At the transition-state theory on optB88-vdW//r²SCAN+rVV10 (no better than guessing on published processes) level, the initial uptake of tricarbonyl(trimethylenemethane)ruthenium after the inhibitor acetylacetone (enol) (100 Pa; a layer with a one-molecule gap in each cell wherever it stays) on bare Ru(0001) versus amorphous Ta2O5 with 4.7 OH per nm² (precursor at 10 Pa) (remark: r2SCAN+rVV10 missed its lab check on sticking probabilities; first steps on ideal surfaces, not a film's selectivity; one patch of a glass that a learned potential made; the limits are for a further step that takes 1 s or no time; the slab has a lower form; this approach missed its lab check on selectivity; uptake on Ru(0001) is rough) shows a lower limit of log10 r_uptake(Ru(0001)) − log10 r_uptake(Ta2O5) at 150 °C of 7.0 and an upper bound of log_10(r_Ru(0001)/r_Ta2O5), r = uptake rate, at 150 °C of 10.3.